DFT results

| compound | symmetry | case | method | electron work function [eV] |
|---|---|---|---|---|
| hexagonal Ta2MoN3(10-10) surface | No. 189 | - | DFT-r2SCAN | 4.6 |
| tetragonal GdMgSn(1 1 4) surface | No. 139 | - | DFT-r2SCAN | 3.7 |
| orthorhombic Sc3Ni(1 1 0) surface | No. 62 | NM calculation | DFT-r2SCAN | 3.5 |
| tetragonal Ti7AlBi2O2(0 0 1) surface | No. 139 | - | DFT-r2SCAN | 3.7 |